DFT results

## TiZnCd2 in P4/mmm, lattice parameters set to TiZnIn2 values
r2SCAN meta-GGA results
theoretical band gap: 0.0 eV